SOGGA11 run on SrSnF6 (R-3, no. 148) (remark: doubtful) finished: formation energy = -2.92 eV per atom
r2SCAN run on FeNiCu2 (I-4m2, no. 119) finished: formation energy = 0.06 eV per atom
LDA run on LiHfIrPb (F-43m, no. 216) finished: formation energy = -0.53 eV per atom
HSE06 run on Y2RuPtZn (Imm2, no. 44) finished: formation energy = -0.83 eV per atom
HSE06 run on Ba3Y (Fm-3m, no. 225) finished: formation energy = 0.23 eV per atom
rVV10 run on Pt5Se6Te4 (P3m1, no. 156) finished: formation energy = -0.34 eV per atom
PET-OMat-S (machine-learned potential) run on Ta2FeCoCu4 (Cmmm) finished: formation energy = 0.01 eV per atom
PET-MAD-S 1.6 (machine-learned potential) run on NaTl2InBr4 (P2/m, no. 10) finished: formation energy = -1.20 eV per atom
PBEsol run on PbGe2Si5 (Cm) finished: formation energy = 0.15 eV per atom
TPSS run on Hf8Ga2SiGe (P422, no. 89) (remark: doubtful: it includes the strain energy of another functional's geometry) finished: formation energy = -0.61 eV per atom
HSE06 run on GdSnAl3 (I4mm) finished: formation energy = -0.19 eV per atom
PBEsol run on GaAl4P4Sb (R3m, no. 160) finished: formation energy = -0.40 eV per atom